{"compound": "bare Cu(111) surface", "system": "F atom (bonded to Nb; F-Nb 1.84 Å) of intact adsorbed NbF5, at a coverage of 1.14/nm²", "method": "r2SCAN on r2SCAN+rVV10 geometries", "Q_Bader of F (ground state) [e]": -0.58}
{"compound": "one-layer AlInSeTe2 sheet isostructural with α-In2Se3, atomic layers Te-Al-Se-In-Te counted from the bottom", "system": "fixed-cell uniform reversal beginning at 4-fold metal down, 6-fold up, s measured as path length over all atoms, polar form with bottom 4-fold metal", "method": "r2SCAN+rVV10", "remark": "not checked against measurements", "z of the middle anion minus the mean metal z at s = 0.36 Å [Å]": 0.31, "z of the middle anion minus the mean metal z at s = 0.7 Å [Å]": 0.28, "z of the middle anion minus the mean metal z at s = 1.05 Å [Å]": 0.22, "z of the middle anion minus the mean metal z at s = 1.4 Å [Å]": 0.15, "z of the middle anion minus the mean metal z at s = 1.74 Å [Å]": 0.07, "z of the middle anion minus the mean metal z at s = 2.1 Å [Å]": -0.02}
{"compound": "SiO2/4H-SiC(11-20) interface", "system": "O atom (bonded to 1 C at 1.48 Å and 1 Si at 1.70 Å with an angle of 119°; 2.6 Å from the defect's centre; 0.9 Å into the amorphous SiO2 from the interface) at an O vacancy (charge 0; 3.1 Å into the amorphous SiO2 from the interface) in a stack", "method": "HSE06", "remark": "one small model of the interface", "ground-state intrinsic atomic orbital (IAO) charge on the oxygen atom [e]": -0.65}
{"compound": "O vacancy with added N near the interface of HfO2/SiO2 on Si(001)", "system": "0.1 Å inside the amorphous SiO2 layer from interface 1, the top (001) Si face", "method": "r2SCAN", "remark": "one site in one model; not checked against measurements", "energy of the passivation reaction with respect to free N2 molecules, for a Fermi level at the center of the Si bandgap (negative values exothermic) [eV]": -0.67, "passivation energy with NH3, releasing 3/2 H2 (negative if exothermic, Fermi level at Si midgap) [eV]": 0.32}
{"compound": "a-InGaZnO (In:Ga:Zn = 4:1:1)", "system": "In atom (bonded to 5 O at 2.06 to 2.23 Å), quenched, defect-free, sample ID 7", "method": "LAK on r2SCAN geometries", "remark": "such values missed their lab check, which had only other elements; a learned potential made the glass", "indium-115 quadrupolar coupling C_Q [MHz]": 186}
{"compound": "COOH adsorbate on Rh(211) predosed with 1.7 hfac per square nanometre", "system": "1.78 nm² cell, hfac: hexafluoroacetylacetonate", "method": "r2SCAN+rVV10//rev-vdW-DF2", "remark": "the same calculation in rev-vdW-DF2 missed its lab check on clean surfaces; the layer has a lower arrangement that the search missed; the search may have missed a lower arrangement of the layer; the slab's lower magnetic state isn't used; the clean surface's cell may differ in width", "change in E_ads with respect to the pristine surface (positive = less strongly bound) [eV]": -0.25}
{"compound": "amorphous In-Ga-Zn oxide (In:Ga:Zn = 3:1:1)", "system": "O atom (neighbours Ga at 2.04 Å (which has 5 O), In at 2.14 Å (5 O), Zn at 2.18 Å (4 O), In at 2.29 Å (6 O); 2.96 Å from the defect) at an O vacancy (charge +2; the missing O was bonded to 4 In; nearest metals In at 2.2 Å, In at 2.6 Å, In at 2.7 Å, In at 3.1 Å and In at 3.6 Å), 1 eV broadening, energy scale calibrated to ZnO's measured peak", "method": "r2SCAN with a full core hole", "remark": "not checked against measurements; a learned potential made the glass", "O K-edge XANES peak height (absolute cross section, peak 1 of 3) [Mb]": 1.25, "O K-edge XANES peak height (absolute cross section, 2nd of 3 peaks) [Mb]": 0.73, "photoabsorption cross-section σ at the 3rd of 3 O K-edge peaks [Mb]": 0.34}
{"compound": "an extra Br atom in amorphous WSi2", "system": "mean over cells, without zero-point energy", "method": "PBEsol on rescaled r2SCAN geometries", "remark": "not checked against measurements; a site's energy may be too low, if the glass itself settled; a most stable site has a host atom moved to another place, and a lower one may have been missed; leaves out a cell with no converged saddle; for H in metallic glasses such barriers are mostly above the measured ones; a learned potential made the glass", "E_a,diff [eV]": 3.91}
{"compound": "amorphous In-Zn mixed oxide with a molar In-to-Zn ratio of 1:2", "system": "O atom (bonded to 2 In and 2 Zn at 2.03 to 2.19 Å), quenched, defect-free, sample ID 4", "method": "LAK on r2SCAN geometries", "remark": "such values missed their lab check; a learned potential made the glass", "C_Q(¹⁷O) [MHz]": -2.27}
{"compound": "a-InGaZnO (In:Ga:Zn = 2:1:3)", "system": "O atom (neighbours Ga at 1.80 Å (which has 4 O), In at 2.05 Å (5 O), Zn at 2.08 Å (5 O); 2.51 Å from the defect) at an O vacancy holding two H (charge 0; as two H on metals; the missing O was bonded to 1 Ga and 3 Zn; nearest metals Zn at 1.9 Å, Zn at 2.0 Å, Zn at 2.5 Å, Ga at 3.2 Å and Zn at 3.3 Å)", "method": "HSE06 ΔSCF on r2SCAN geometries", "remark": "not checked against measurements; a learned potential made the glass", "E_B(O 1s) − ⟨E_B(O 1s, defect-free film)⟩ [eV]": -0.43}
{"compound": "gaseous RhCp(C2Me2)", "system": "name: (2-butyne)(cyclopentadienyl)rhodium", "method": "G0W0@ωB97X-D3(BJ)//ωB97X-D3(BJ)", "remark": "not checked against measurements", "binding energy of occupied level 1, counted from the highest, with levels of like energy grouped [eV]": 7.8, "binding energy of occupied level 2, counted from the highest, with levels of like energy grouped [eV]": 7.9, "binding energy of occupied level 3, counted from the highest, with levels of like energy grouped [eV]": 8.1, "binding energy of occupied level 4, counted from the highest, with levels of like energy grouped [eV]": 8.3, "binding energy of occupied level 5, counted from the highest, with levels of like energy grouped [eV]": 8.7, "binding energy of occupied level 6, counted from the highest, with levels of like energy grouped [eV]": 9.9}
{"compound": "amorphous In-Zn mixed oxide with a molar In-to-Zn ratio of 1:5", "system": "O atom (of those within 4 Å) whose 1s level changes most at an O vacancy holding one H (charge +1)", "method": "LAK on r2SCAN geometries", "remark": "such values missed their lab check; a learned potential made the glass; some sites include a lasting rearrangement of the glass", "mean absolute ¹⁷O NQCC (C_Q) of 19 oxygen sites [MHz]": 2.66, "19-site minimum of the magnitude of C_Q = eQV_zz/h for O-17 [MHz]": 1.13, "highest absolute value of C_Q(¹⁷O) across 19 sites [MHz]": 5.19, "¹⁷O C_Q magnitude std. dev. (1σ, 19 sites) [MHz]": 1.25, "4-site mean of the magnitude of C_Q = eQV_zz/h for O-17 bound to 2 In and 2 Zn [MHz]": 2.31, "5-site mean of the magnitude of C_Q = eQV_zz/h for O-17 bound to 1 In and 3 Zn [MHz]": 2.55}
{"compound": "gallium(III) nitride", "system": "P on the N site paired with P on the N site, Cs geometry, charge q = 0", "method": "r2SCAN", "mean separation of the defect's phosphorus atom from 4 neighbouring gallium atoms [Å]": 2.196, "net integrated spin magnetization [Bohr magnetons]": 0}
{"compound": "complex of MoO(C2H5)Cl2 with Zn(C2H5)Cl formed when MoOCl3 and Zn(C2H5)2 exchange ligands in the gas phase", "system": "total electron spin 1/2", "method": "PW6B95-D3(BJ)//ωB97X-D3(BJ)", "remark": "not checked against measurements", "relative enthalpy at 298 K (vs. separated reactants) [kJ/mol]": -157.7}
{"compound": "cubic boron nitride", "space_group": "F-43m", "system": "La on the B site paired with a B vacancy defect, lowest-energy structure on the migration pathway", "method": "HSE06", "remark": "not checked against measurements", "P_min (q = -3, E_F at VBM), lowest principal value of the elastic dipole tensor P_ij (P > 0 for expansion) [eV]": 32.3, "P_2 (principal elastic dipole components ordered P_1 ≤ P_2 ≤ P_3, positive = expansive), q = -3, E_F = E_VBM [eV]": 71.7, "largest eigenvalue of the defect force-dipole tensor at charge -3, with the Fermi level at the valence band edge (positive when the defect expands the lattice) [eV]": 84.8}
{"compound": "trigonal tungsten semicarbide", "space_group": "P-31m", "system": "N trapped at a vacancy of W", "method": "PBEsol on rescaled r2SCAN geometries", "remark": "not checked against measurements; the lowest interstitial has a host atom off its site, which may take a high barrier to reach; in the undisturbed crystal it would dissolve less, bind to vacancies more strongly and perhaps move faster", "log10 of the vacancy concentration per host atom required to trap 50% of the N at 100 °C": -12.6, "log10 of the vacancy concentration per host atom required to trap 50% of the N at 400 °C": -7.0, "log10 of the vacancy concentration per host atom required to trap 50% of the N at 800 °C": -4.4}
{"compound": "elementary step *EtCp + *O → *cyclo[C(CH2CH2)CHCHCHCH] + *OH over Ir(100)", "method": "harmonic transition-state theory on RPBE//rev-vdW-DF2", "log10 of the forward rate constant in s⁻¹ at 200 °C, per site at unit coverages": -0.7, "log10 of the forward rate constant in s⁻¹ at 300 °C, per site at unit coverages": 1.5, "log10 of the forward rate constant in s⁻¹ at 400 °C, per site at unit coverages": 3.0, "lg(k_rev/s⁻¹) at 300 °C, site-normalised, unit coverages": 1.1}
{"compound": "SiF2(CH3)2* fragmentation step giving SiF2CH3* + CH3* on an Pt(111) slab", "method": "harmonic transition-state theory on RPBE//rev-vdW-DF2", "remark": "the reactant is unbound in this method, so this means little", "log10 of the forward rate constant in s⁻¹ at 200 °C": -6.2, "log10 of the forward rate constant in s⁻¹ at 300 °C": -3.2, "log10 of the forward rate constant in s⁻¹ at 400 °C": -1.1}
{"compound": "interstitial H at the coincidence interface of C54 TiSi2(001) with N-terminated wurtzite AlN(000-1)", "system": "most stable site, one solute atom per 0.79 nm², matched at 4:9 surface cells, rotated by 0.1°, AlN strained by 2.5% and 1.9%, with a the shortest axis and c the longest", "method": "r2SCAN", "remark": "an idealized interface, with no sites tried inside the AlN", "nearest Ti neighbor distance of the H solute [Å]": 1.90, "nearest Si neighbor distance of the H solute [Å]": 2.04, "net atomic charge of the H solute (Bader) [e]": -0.62, "Voronoi volume of the H solute [Å³]": 10.2}
{"compound": "zinc-blende GaAs", "space_group": "F-43m", "system": "Zn on Ga's site next to a vacancy of As, charge +1, spin 1/2, about Cs symmetry, nucleus: Zn with 3 As at 2.39 Å, part of the defect, 4.26 Å from the atom with the most spin", "method": "r2SCAN on HSE06 geometries", "remark": "this charge is never the stable one; the isotropic part lacks core polarization", "isotropic hyperfine coupling constant of ⁶⁷Zn [MHz]": 1.77, "axial component (A∥ − A_iso)/2 of the ⁶⁷Zn hyperfine tensor [MHz]": 0.98}
{"compound": "O vacancy in the vicinity of the a-SiO2/a-Al2O3 interface", "system": "d_int = 2.6 Å (in a-Al2O3, from interface #1)", "method": "HSE06", "remark": "one site in one model; a metastable level; includes a wider rearrangement of the stack; a lower structure may be missing; this method missed its lab check", "ε(+2/+1) − E_VBM, a-Al2O3 [eV]": 4.29}
{"compound": "interstitial Ta in amorphous Si3N4", "system": "+1 charge state, Fermi level at the middle of the gap, averaged over supercells using the most stable site in each", "method": "r2SCAN+rVV10 on r2SCAN geometries", "remark": "not checked against measurements; a learned potential made the glass; the guest binds to a flaw of the glass in some cells", "solution energy referenced to bulk Ta [eV]": 1.24, "incorporation energy relative to an isolated Ta atom [eV]": -7.07}
{"compound": "AlN in the flat-layer P6_3/mmc-type hexagonal structure (planarity imposed), with Sr on 4.17% and Si on 4.17% of cation sites", "system": "zero stress, one Al44Sr2Si2N48 special quasirandom structure (SQS)", "method": "HSE06 on r2SCAN+rVV10 geometries", "remark": "not checked against measurements", "ΔE relative to wurtzite [meV per formula unit]": 281.0}
{"compound": "the gas-phase dissociative electron attachment e⁻ + Mo(NtBu)(OH) → Mo(NtBu)⁻ + OH", "method": "CCSD(T)//ωB97X-D3(BJ)", "remark": "not checked against measurements; some of this molecule's thresholds have a large triples correction", "thermochemical onset at 0 K [eV]": 4.25}